Calculated properties

According to r2SCAN, cubic Ti₂C has a formation enthalpy of -0.7 eV per atom. According to RPBE, the (0001) surface plane of Pt₂In₂Sn (P6₃/mmc) (remark: relaxed again to a volume 11% larger than its try's) has an Ead of C using RPBE of 4.43 eV, a CH₃ adsorption energy (RPBE) of 1.07 eV and a RPBE adsorption energy of C relative to that of CH₃ of 3.36 eV. At the r2SCAN level, KCu₂Si (P6₃/mmc) shows a V/N of 22 Å3/atom. According to r²SCAN+rVV10, ThRu (Pm3̄m) has a formation enthalpy of -0.3 eV per atom. In experiments on ThRu (orthorhombic, Cmcm), the formation enthalpy is -121.8 kJ/mol (298 K). At the r²SCAN+U level, layered LiCrO₂ shows a magnetic moment of 0.0 Bohr magnetons per atom. At the PBEsol level, LuCu2InO4 (P-3m1) shows a magnetic moment of 0.0 Bohr magnetons per atom. At the r2SCAN level, GdB₂C₂ (P4/mbm) shows a V/N of 10 Å3/atom. According to r2SCAN, anatase TiO2 (I41/amd) has a formation enthalpy of -3.3 eV per atom. In experiments on it, the formation enthalpy is -938.7 kJ/mol (anatase, 298.15 K).